{"compound": "amorphous phase of InGaZnO4 (3 K/ps quench)", "system": "In atom (neighbours O at 2.10, 2.15, 2.15, 2.15, 2.21 and 2.52 Å; nearest metal Zn at 2.92 Å; 3.08 Å from the defect) at interstitial H (charge 0; as H on metal; nearest metals Zn at 1.8 Å, Zn at 2.1 Å, In at 2.6 Å, Zn at 2.8 Å and In at 3.1 Å)", "method": "r2SCAN", "remark": "a learned potential made the glass; the structure isn't a minimum in HSE06; this method's Ga and In couplings were 30 to 70% too small in two measured radicals; the isotropic part lacks core polarization; this form is never the stable one in HSE06", "¹¹⁵In Fermi contact hyperfine coupling [MHz]": -20.4, "¹¹⁵In hyperfine interaction along the principal axis of weakest coupling [MHz]": -20.0, "¹¹⁵In HFCC (intermediate-magnitude principal component) [MHz]": -20.2, "principal hyperfine parameter Aii of ¹¹⁵In (largest in magnitude) [MHz]": -21.0}
{"compound": "amorphous SiO2 with a methylated surface, used as a model of SiOCH, having 2.8 Si-CH3 and 1.4 OH per square nanometer", "system": "reaction O-H* + MoO2Br2 → O-MoO2Br* + HBr, 1.45 nm² surface unit cell, gas-phase pressure of 10 Pa", "method": "transition-state theory on rev-vdW-DF2//r²SCAN+rVV10", "remark": "not checked against measurements; one patch of a glass that a learned potential made; the slab may have a lower form", "activation energy from the local Arrhenius slope for gaseous product desorption at 250 °C [eV]": 0.22, "log10(k_des/s⁻¹) of the gaseous product at 250 °C": 12.6}